{"compound": "Si-O bond-breaking step in wet etching of SiO2 (modeled by the Si(OH)2F-OSiH3 cluster) by liquid water", "system": "cluster-continuum, 1 added explicit waters, pure H2O, addition–elimination via an adduct", "method": "DLPNO-CCSD(T)/CBS//B3LYP-D4 plus ωB97M-V/SMD solvation", "remark": "this method missed its lab check; in ωB97M-V/SMD it lies below a neighboring minimum, so is no barrier from that side", "Gibbs energy ΔG of the Si–O bond-breaking transition state TS3 at 25 °C referenced to infinitely separated reactants [kJ/mol]": 57.7}
{"compound": "Al-N bond oxidation in an aqueous medium with Br2 as the oxidizing agent (AlN represented by an Al(OH)2(H2O)-NH2 cluster)", "system": "with 3 extra water molecules treated explicitly, 1 mol L⁻¹ etchant, oxidation via a multistep mechanism", "method": "ωB97M-V/C-PCM//B3LYP-D4", "remark": "this method missed its lab check; a structure keeps a stray imaginary mode; includes the metal's uptake of water; the metal may hold too few waters", "Gibbs energy ΔG of the Al–N bond-breaking transition state TS3 at 25 °C referenced to infinitely separated reactants [kJ/mol]": 23.0}
{"compound": "the aqueous cleavage of the Si-N bond of Si(OH)3-NHSiH3 (a cluster model of silicon nitride) by F⁻", "system": "4 further explicit waters, etchant at 1 mol/L, associative path", "method": "PBE0-D3(BJ)/SMD//B3LYP-D4", "remark": "this method missed its lab check; in ωB97M-V/SMD it lies below a neighboring minimum, so is no barrier from that side", "TS3 free energy referenced to the free reactants (H transfer, 25 °C) [kJ/mol]": 46.4, "G_rel of the 4th TS (Si–N bond-breaking step, 25 °C, separated reactants as reference) [kJ/mol]": 33.4}
{"compound": "cleavage of the Si–Si bond in the Si cluster model SiH2F-SiH3 by aqueous F⁻", "system": "extra explicit waters: 3, etchant: 1 M, mechanism: associative", "method": "ωB97M-V/C-PCM//B3LYP-D4", "remark": "this method missed its lab check; no saddle was found, so a constrained structure stands in for it", "Gibbs free energy of TS3 (Si-O bond formation) relative to the separated reactants at 25 °C [kJ/mol]": 50.4}
{"compound": "aqueous Si-Si bond cleavage of Si(OH)F-Si by HF plus H3O⁺, ten-atom silicon cage capped with H, edge site, as on the (100) face (cluster model)", "system": "3 extra explicit H2O, [preassociated etchant] = 1 M, associative mechanism", "method": "PBE0-D3(BJ)/SMD//B3LYP-D4", "remark": "this method missed its lab check; in ωB97M-V/SMD it lies below a neighboring minimum, so is no barrier from that side", "G_rel of the 3rd TS (2 H transfers, T = 25 °C, separated reactants as reference) [kJ/mol]": 71.4}
{"compound": "the aqueous cleavage of the Ga-As bond of Ga(OH)2(H2O)-AsH2 (a cluster model of GaAs) by H3PO4", "system": "6 further explicit waters, etchant at 1 mol/L, a path on which the metal first binds the new group", "method": "LC-ωPBE-D3(BJ)/SMD//B3LYP-D4", "remark": "this method missed its lab check; in ωB97M-V/SMD it lies below a neighboring minimum, so is no barrier from that side; the vibrations don't confirm a saddle; includes the metal's uptake of water; the metal may hold too few waters", "Gibbs energy ΔG of the Ga–As bond-breaking transition state TS3 at 25 °C referenced to infinitely separated reactants [kJ/mol]": -9.0}
{"compound": "aqueous cleavage of the Si-Sb bond of SiH2(OH)-SbH2 (a cluster model of antimony-doped silicon) by HF2⁻ with NH4⁺", "system": "3 extra explicit H2O, [preassociated etchant] = 1 M, associative mechanism", "method": "LC-ωPBE-D3(BJ)/SMD//B3LYP-D4", "remark": "this method missed its lab check; in ωB97M-V/SMD it lies below a neighboring minimum, so is no barrier from that side", "TS3 free energy referenced to the free reactants (H transfer, 25 °C) [kJ/mol]": 30.7}
{"compound": "Si-N bond breaking in silicon nitride (modeled by the cluster Si(NH2)F2-N(SiH3)2) by an aqueous etchant of HF plus H3PO4", "system": "3 extra explicit H2O, [preassociated etchant] = 1 M, associative mechanism", "method": "LC-ωPBE-D3(BJ)/SMD//B3LYP-D4", "remark": "this method missed its lab check; in ωB97M-V/SMD it lies below a neighboring minimum, so is no barrier from that side", "G_rel of the 3rd TS (2 H transfers, T = 25 °C, separated reactants as reference) [kJ/mol]": -52.8}